DFT results

Crystal  Symmetry  Case  Method  Result
(1 1 0) monoclinic WMoGe₂Si₂ surface  C2/m, monoclinic  6.1 Å film  PBE  electronic density of states near the Fermi level (within about 0.2 eV) 0.676 states/eV per atom
diamond cubic Si  Fd-3m  (111) surface, 15.8 Å film, hydrogen-capped  r2SCAN  ionization potential 4.90 eV